Task: estimate the HSE06 result for CsRbTe (space group Pnma).
Answer: calculated band-gap energy 2.80 eV

Q: What does HSE06 give for Rb2PH2 (space group Cm)?
A: The calculated band-gap energy is 2.02 eV.